Simulation summary

Calculations on the (100) surface of ZnSeF (C2) (10.2 Å film) with HSE06 yield a theoretical band gap of 2.3 eV.